A Zn atom (with a share of the trapped electrons; neighbours O at 1.91 and 1.99 Å; nearest metal Ga at 2.35 Å; 4.66 Å from the defect) at interstitial H (charge -1; as a hydroxyl; nearest metals Ga at 2.5 Å, Zn at 2.6 Å, Zn at 2.7 Å, Ga at 2.7 Å and Ga at 3.6 Å) in amorphous oxide of Ga and Zn in the atomic ratio 1:1 was studied in DFT (r2SCAN) (remark: a learned potential made the glass; metals trap two of the electrons; includes a lasting rearrangement of the glass), where its gain of s electrons in the atom's sphere (relative to the same atom without the defect) equals 0.14.
bis(dimethylamino)dimethylsilane (BDMADMS) adsorbed on the bare Al(111) surface (coverage 0.91 per nm², intact) was studied in vdW-DF2 (remark: the same calculation in r2SCAN+rVV10 missed its lab check), where its adsorption energy (negative if bound) equals -0.47 eV.
interstitial H near the interface of Al2O3 on cation-terminated In0.5Ga0.5As(001) (0.1 Å into the amorphous Al2O3 from interface 1, the upper cation-terminated (001) face of In0.5Ga0.5As against Al2O3, bonded to 1 O at charge +1, bonded to 1 O at charge -1) was studied in hybrid DFT (HSE06) (remark: one site in one model; one charge is only metastable; the H stays a proton, with its electrons on the stack's own atoms; its depth differs with its charge; this method missed its lab check), where its transition level above valence band of In0.5Ga0.5As (+1/0) equals 1.32 eV, its transition level below conduction band of In0.5Ga0.5As (+1/0) equals -0.80 eV, its transition level above valence band of amorphous Al2O3 (+1/0) equals 3.67 eV, its transition level below conduction band of amorphous Al2O3 (+1/0) equals 1.77 eV, its transition level above valence band of In0.5Ga0.5As (+1/-1) equals 1.07 eV and its transition level below conduction band of In0.5Ga0.5As (+1/-1) equals -0.55 eV.
Manganese diffusing by the vacancy mechanism in Zr (space group P6_3/mmc, #194) (on Zr's site, paired with a vacancy of Zr) was studied in DFT (r2SCAN) (remark: not checked against measurements), where its migration barrier (within the (001) plane) equals 0.98 eV, its upper bound on the migration barrier (in all three dimensions) equals 1.04 eV, its top of the highest hop in which the guest moves (above the lowest guest-vacancy pair) equals 0.98 eV and its solute-vacancy binding energy (positive if they attract) equals 0.01 eV.
Within optB88-vdW//rev-vdW-DF2, CH2OH adsorbed on Rh(111) precovered with 2.5 Me-amd per nm² (1.57 nm² cell, Me-amd: N,N'-dimethylacetamidinate) (remark: the same calculation in rev-vdW-DF2 missed its lab check on clean surfaces; the clean surface's cell may differ in width) is found to have a change in adsorption energy from the clean surface (positive if weaker) of -0.03 eV.
Ar migration by the interstitial mechanism in zinc-blende GaP (space group F-43m) (path: the lowest for long-range travel, charge 0) was studied in DFT (r2SCAN) (remark: not checked against measurements), where its lowest principal value of the saddle's elastic dipole less the ground state's orientation average (positive if it expands the crystal) equals -4.6 eV, its middle principal value of the saddle's elastic dipole less the ground state's orientation average (positive if it expands the crystal) equals -3.0 eV and its highest principal value of the saddle's elastic dipole less the ground state's orientation average (positive if it expands the crystal) equals 12.2 eV.
gaseous Mo(EtCp)2H (name: bis(ethylcyclopentadienyl)hydridomolybdenum) was studied in G0W0@ωB97X-D3(BJ)//ωB97X-D3(BJ) (remark: not checked against measurements), where its binding energy of occupied level 19 (counted from the highest, with levels of like energy grouped) equals 17.9 eV, its binding energy of occupied level 20 (counted from the highest, with levels of like energy grouped) equals 20.2 eV, its binding energy of occupied level 21 (counted from the highest, with levels of like energy grouped) equals 22.2 eV, its binding energy of occupied level 22 (counted from the highest, with levels of like energy grouped) equals 24.5 eV and its binding energy of occupied level 23 (counted from the highest, with levels of like energy grouped) equals 26.7 eV.
Within transition-state theory with Eckart tunneling on ωB97M-V//ωB97X-D3(BJ), the gas-phase oxidative addition of CH3CH2I to Ir(Me-amd)(CO)2, giving Ir(Me-amd)(C2H5)I(CO)2 (Me-amd: N,N'-dimethylacetamidinate) (remark: this method missed its lab check on rates; may be far slower at low pressure; backside and radical paths weren't searched) is found to have a log10 of the rate constant in cm³ molecule⁻¹ s⁻¹ (100 °C, high-pressure limit) of -38.8, a log10 of the rate constant in cm³ molecule⁻¹ s⁻¹ (200 °C, high-pressure limit) of -33.9, a log10 of the rate constant in cm³ molecule⁻¹ s⁻¹ (300 °C, high-pressure limit) of -30.7 and a log10 of the rate constant in cm³ molecule⁻¹ s⁻¹ (400 °C, high-pressure limit) of -28.4.
Within PBEsol ΔSCF on r2SCAN+rVV10 geometries, a surface O atom (bonded to 2 Zn, and to Si of the adsorbate; level with the adsorbate-free surface's top heavy atom) beside reacted SiH4 (split into SiH3 (on O) and H (on Zn)) on ZnO(10-10) (wurtzite, clean surface) (coverage 0.75 per nm²) (remark: its lab check passed, but had no case like this; other products may be lower) is found to have a core-level O 1s binding energy (from the vacuum level of the adsorbate-free surface, calibrated to one measured line) of 536.69 eV and a core-level O 1s binding-energy shift (relative to the substrate's own line) of 1.08 eV.
Within DFT (r2SCAN), the interfacial F interstitial in the coincidence cell of tetragonal MoSi2(110) on N-terminated WC-type TaN(0001) (one solute atom per 0.71 nm², matched at 4:9 surface cells, rotated by 0.1°, TaN strained by 2.8% and 2.5%) (remark: not checked against measurements; an idealized interface, with no sites tried inside the TaN) is found to have a segregation energy from an interstitial site in bulk MoSi2 (negative if bound) (most stable site) of -4.93 eV.
Within ωB97M-V/SMD//B3LYP-D4, HF2⁻-mediated Zr–O bond scission in the ZrO2 model cluster ZrF3-OZr(OH)3 in water (3 further explicit waters, etchant at 1 mol/L, a path on which the metal first binds the new group) (remark: this method missed its lab check; includes the metal's uptake of water; the metal may hold too few waters; forms with a further bridge, which can be much lower, were left out) is found to have a Gibbs energy of the second transition state relative to the separated reactants (Zr-F forms and Zr-O breaks, 25 °C) of -107.9 kJ/mol.
The band of the antisymmetric C-H stretch of CH3 bonded to N (the 2nd highest in wavenumber of 3 such; 2 modes per cell) at the reacting site after the step SiMe2(NMe2)2 → SiMe2(NMe2)* + NMe2* on bare m-HfO2(-111) (1.3 nm² cell) was studied in rev-vdW-DF2 (remark: not checked against measurements; the product may have lower forms), where its infrared intensity (per cell, field normal to the surface) equals 15 km/mol.
Within rev-vdW-DF2, Ir(cod)Cp adsorbed on Ir(100) (cod: 1,5-cyclooctadiene) is found to have a zero-point energy change on adsorption of -0.07 eV, a net Bader charge on the adsorbate of 0.16 e, a work function change on adsorption (one adsorbate per 1.86 nm²) of -1.55 eV and a highest harmonic wavenumber of the adsorbate of 3111 cm-1.
Nitrogen substituting for oxygen in cubic In2O3 (charge -1, no free-carrier scattering, 1e20 defects/cm³) was studied in PBEsol (partly with r2SCAN force constants) + T-matrix and Boltzmann transport (remark: the same calculation in r2SCAN missed its lab check on dopants that give free carriers; the defect's scattering is probably a little low), where its reduction of the lattice thermal conductivity at 300 K equals 1.6 % and its added thermal resistivity at 300 K equals 1.3 m K/kW.
Within PBE0-D3(BJ) on r2SCAN+rVV10 geometries, the reaction Y-O + H2 → Y-H + H-O of one molecule with one Y-O bond in amorphous Y2O3 (at one 2.28 Å bond picked for a low product, with the attacked Y bonded to 6 O, and the leaving O to 4 Y at angles of 89°, 100° and 134° to the bond) (remark: a learned potential made the glass; the attacked bond doesn't fully break) is found to have a computed gap of the cell at Γ (at the transition state) of 6.19 eV and a computed gap of the cell at Γ (in the product) of 5.96 eV.
Al2 Pt1 (space group Fm-3m, #225) (fluorite-type structure, in shear on (111) along [11-2], other stresses relaxed) was studied in DFT (r2SCAN) (remark: past the first instability in r2SCAN), where its strain energy (at 17.5% shear strain) equals 75.3 meV/atom, its strain energy (at 21% shear strain) equals 106.5 meV/atom, its strain energy (at 24.5% shear strain) equals 142.5 meV/atom, its strain energy (at 28% shear strain) equals 182.6 meV/atom, its strain energy (at 31.5% shear strain) equals 230.1 meV/atom and its strain energy (at 33% shear strain) equals 251.8 meV/atom.
the reaction SiH3CH3* → CH3* + SiH3* on Si-terminated MnP-type RhSi(011) (axes b < a < c) precovered with 8.8 CH3 per nm² (1.58 nm² cell) was studied in harmonic transition-state theory on RPBE//rev-vdW-DF2 (remark: the layer rearranges into a lower form than its reference; the layer has a lower arrangement that the search missed; counts from the reactant's rearranged layer; the top may be too high, as its layer is in a higher form than the reactant's; the search may have missed a lower arrangement of the layer; only an estimate, as no saddle converged; the reactant is unbound in this method, so this means little), where its log10 of the forward rate constant in s⁻¹ (200 °C) equals -34.2, its log10 of the forward rate constant in s⁻¹ (300 °C) equals -26.3 and its log10 of the forward rate constant in s⁻¹ (400 °C) equals -20.7.
the oxidation by aqueous H2O2 of the Si–Si bond in silicon modeled as a SiF3–SiH2OH cluster (3 further explicit waters, etchant at 1 mol/L, multistep oxidation) was studied in DLPNO-CCSD(T)/CBS//B3LYP-D4 plus ωB97M-V/SMD solvation (remark: this method missed its lab check), where its Gibbs energy of the reactant complex relative to the separated reactants (25 °C) equals 24.9 kJ/mol, its Gibbs energy of the first transition state relative to the separated reactants (Si-O forms, 25 °C) equals 40.0 kJ/mol, its Gibbs energy of the first intermediate relative to the separated reactants (adduct, 25 °C) equals 38.8 kJ/mol, its Gibbs energy of the second intermediate relative to the separated reactants (adduct, 25 °C) equals 36.3 kJ/mol, its Gibbs energy of the third transition state relative to the separated reactants (2 Si-O bonds form, Si-Si breaks, O-O breaks and H transfer, 25 °C) equals 51.8 kJ/mol and its Gibbs energy of the product complex relative to the separated reactants (25 °C) equals -562.3 kJ/mol.
Within LAK ΔSCF on r2SCAN geometries, a Zn atom (neighbours O at 2.01, 2.06, 2.13 and 2.21 Å; H at 1.64 Å; nearest metal Ga at 2.86 Å; 1.64 Å from the defect) at an O vacancy with one H 2.9 Å away (charge -1; as H on metal; the missing O was bonded to 2 In, 1 Ga and 1 Zn; the metals nearest to the vacant site are Ga at 1.4 Å, In at 2.0 Å, In at 2.2 Å, Zn at 2.4 Å and Ga at 3.2 Å) in amorphous InGaZnO_x (In/Ga/Zn molar ratio 3/1/1) (remark: not checked against measurements; a learned potential made the glass; the structure isn't a minimum in HSE06; it may ionize in a larger cell; metals trap two of the electrons, and in HSE06 such forms are almost never as stable as charge +1; without the cell's charged background, about 0.2 eV higher per unit of positive charge) is found to have a core-level Zn 2p binding-energy shift (relative to its element's mean in the defect-free film) of 0.00 eV.
An O atom (bonded to 2 In and 2 Ga; 2.96 Å from the defect) at interstitial H (charge -1; as H on metal; nearest metals In at 1.8 Å, In at 2.2 Å, In at 2.5 Å, Ga at 3.0 Å and Ga at 3.2 Å) in amorphous oxide of In and Ga in the atomic ratio 1:1 was studied in DFT (r2SCAN) (remark: not checked against measurements; a learned potential made the glass; usually not the lowest form at this charge; without the cell's charged background, about 0.2 eV higher per unit of positive charge; with the core hole its sign may differ), where its initial-state O 1s binding-energy shift (relative to its element's mean in the defect-free film) equals 0.21 eV and its initial-state O 1s binding-energy shift (relative to the same atom without the defect) equals 0.02 eV.
Within r2SCAN+rVV10, the reaction SiH(NMe2)3 → SiH(NMe2)2* + NMe2* (dissociative adsorption) on bare alpha-quartz SiO2 (0001) with bridging-oxygen (siloxane) termination (1.44 nm² cell) (remark: one edge is a state of the slab's back) is found to have a highest occupied level of the slab (before the step, relative to vacuum) of -8.78 eV and a lowest unoccupied level of the slab (before the step, relative to vacuum) of -2.26 eV.
Within optB88-vdW//rev-vdW-DF2, the decomposition of adsorbed SiH3CH3 to adsorbed SiH2CH3 and adsorbed H on silicon-terminated C54 TiSi2(111) with 17.6 preadsorbed titanium atoms per square nanometer (1.36 nm² cell) (remark: the same calculation in rev-vdW-DF2 missed its lab check on clean surfaces' barriers; the program warned about an electronic state; an adsorbed state may be short-lived; it may split as it lands) is found to have an activation barrier from the adsorbed reactant of 0.04 eV.
The band of the bend of GeH bonded to three Si (2 modes per cell) at the reacting site after the step O-H* + SiMe3(NMe2) → O-SiMe3* + HNMe2 on Si0.5Ge0.5(100), dimers OH-terminated on Si and H-terminated on Ge, alternating sides along the row (1.2 nm² cell) was studied in DFT (PBEsol) (remark: not checked against measurements; one random arrangement of the alloy; the product may have lower forms; rough, from few k-points), where its infrared intensity (per cell, summed over both in-plane directions) equals 580 km/mol.
The boron–hydrogen complex (B_C–H_i) in 4H-SiC (on the quasi-cubic site of C, net spin 1 μB at charge -1 and 0 μB at charge -2) was studied in hybrid DFT (HSE06) (remark: one charge is never the lowest (negative U); the pair isn't bound at some charges; other motions may carry the capture; the carrier moves to other atoms on the way, and a lower barrier may exist; one vibration describes it poorly; from an extrapolated curve; such barriers missed their lab check, and real ones can be far lower), where its Marcus capture barrier (hole capture at charge -2) equals 0.17 eV.